Computed values

Within r2SCAN+rVV10 with HSE06 band edges, cubic BN(100) grown on Ca3WO6(001) is found to have a valence band discontinuity ΔE_v (positive if higher in BN) of 2.43 eV and a conduction band discontinuity ΔE_c (positive if higher in BN) of 3.60 eV.

a film of PdCoO2(0001) on cubic ZrO2(111) was studied in r2SCAN+rVV10 (remark: this method failed a lab check: work of separation), where its work of separation equals 2.18 J/m2.